Calculated properties

Ga3N2Sb (R3, rhombohedral) was studied in PBEsol, where its electronic density of states near the Fermi level (within about 0.4 eV) equals 0.091 states/eV per atom. Within r2SCAN+SOC, InSnCu2 (P-6m2, hexagonal) is found to have an electronic density of states near the Fermi level (within about 0.4 eV) of 0.326 states/eV per atom. Zr3GeP (P-1, triclinic) was studied in r2SCAN, where its electronic density of states near the Fermi level (within about 0.4 eV) equals 0.534 states/eV per atom and its E − E(Cmcm ordering) equals 107.1 meV atom⁻¹. Within HSE06, Ti3C2As (P63/mmc, hexagonal) ((10-10) biaxial strain, ε∥ = -3%, ε⊥ = 0) is found to have an electronic density of states near the Fermi level (within about 0.4 eV) of 0.313 states/eV per atom, a strain energy per atom of 34.31 meV atom⁻¹ and an average of the two in-plane principal stresses (tension taken as positive) of -16.86 GPa. Ti5Al11 (P4mm, tetragonal) (+3.6% [110] uniaxial strain) was studied in PBEsol, where its electronic density of states near the Fermi level (within about 0.4 eV) equals 0.493 states/eV per atom, its strain energy per atom equals 11.84 meV atom⁻¹ and its uniaxial stress (+ tensile, − compressive) equals 6.653 GPa. NbSe2 (P63mc) (-1% uniaxial strain along [11-20]) was studied in BEEF-vdW, where its electronic density of states near the Fermi level (within about 0.4 eV) equals 0.743 states/eV per atom. Sr4TiCoO8 (Cmmm) was studied in PBEsol, where its electronic density of states near the Fermi level (within about 0.4 eV) equals 0.320 states/eV per atom, its spin polarization around the Fermi energy equals -71.69 % and its maximum site-projected spin moment equals 0.693 Bohr magnetons. Within PBEsol+SOC, FeNi9Cu2 (P4/mmm) (+2.4% uniaxial strain along [001]) is found to have an electronic density of states near the Fermi level (within about 0.4 eV) of 1.209 states/eV per atom, a maximum site-projected spin moment of 2.762 Bohr magnetons and a maximum magnitude of the site-projected orbital moment of 0.055 Bohr magnetons. Within BEEF-vdW, HfZr3Si8 (P-1, triclinic) is found to have an electronic density of states near the Fermi level (within about 0.4 eV) of 0.277 states/eV per atom. Within optB88-vdW, Au2Al3Zn (Pn-3m) (remark: doubtful) is found to have an electronic density of states near the Fermi level (within about 0.4 eV) of 0.352 states/eV per atom. Within LDA, HfNbF6 (I4/mmm, tetragonal) is found to have an electronic density of states near the Fermi level (within about 0.4 eV) of 0.870 states/eV per atom. Within optB88-vdW, Cu5Al6 (Immm) is found to have an electronic density of states near the Fermi level (within about 0.4 eV) of 0.268 states/eV per atom. Within r2SCAN, CrGa12 (Im-3) (remark: doubtful) is found to have an electronic density of states near the Fermi level (within about 0.4 eV) of 0.257 states/eV per atom. Zr2Nb4TaMoGe4 (I4mm, tetragonal) was studied in HSE06, where its electronic density of states near the Fermi level (within about 0.4 eV) equals 0.435 states/eV per atom. Within r2SCAN+D3(BJ), W2Re3S6Se4 (Cm, monoclinic) (pressurized to 8 GPa) is found to have an electronic density of states near the Fermi level (within about 0.4 eV) of 0.273 states/eV per atom. Within r2SCAN+rVV10, NTe (Cmcm, orthorhombic) (relaxed from Cmcm) is found to have an electronic density of states near the Fermi level (within about 0.4 eV) of 0.213 states/eV per atom, a Voigt–Reuss–Hill shear modulus of 21.31 GPa, a polycrystalline Young's modulus (Hill) of 54.41 GPa and an isotropic Poisson ratio (VRH) of 0.276. CrPt2Cd (P4/mmm, tetragonal) (uniaxial [110] strain of +2.4%, laterally clamped) was studied in HSE06 (remark: doubtful: the cells may be in different spin or electronic states, so their differences needn't come from the stated change), where its electronic density of states near the Fermi level (within about 0.4 eV) equals 0.416 states/eV per atom and its maximum site-projected spin moment equals 3.454 Bohr magnetons. Within r2SCAN, Hf12Te3S (P1) is found to have an electronic density of states near the Fermi level (within about 0.4 eV) of 0.610 states/eV per atom. MoSeTe (P1, triclinic) was studied in rev-vdW-DF2, where its electronic density of states near the Fermi level (within about 0.4 eV) equals 0.331 states/eV per atom. TiMoGe (Pnma, orthorhombic) was studied in OFR2, where its electronic density of states near the Fermi level (within about 0.4 eV) equals 0.529 states/eV per atom. U2Co3Si (P63/mmc, hexagonal) ((0001) in-plane biaxial strain of +3.6%) was studied in HSE06, where its electronic density of states near the Fermi level (within about 0.4 eV) equals 0.499 states/eV per atom, its spin polarization around the Fermi energy equals 7.07 % and its maximum site-projected spin moment equals 1.173 Bohr magnetons. Within WC, Sn8GePb7 (P-4) is found to have an electronic density of states near the Fermi level (within about 0.4 eV) of 0.203 states/eV per atom. Fe7Si2O12 (C2/c, monoclinic) was studied in LAK, where its electronic density of states near the Fermi level (within about 0.4 eV) equals 0.283 states/eV per atom, its spin polarization around the Fermi energy equals -100 % and its maximum site-projected spin moment equals 4.038 Bohr magnetons. Within WC, TaNbMn (Imma, orthorhombic) (without spin polarization) is found to have an electronic density of states near the Fermi level (within about 0.4 eV) of 1.073 states/eV per atom.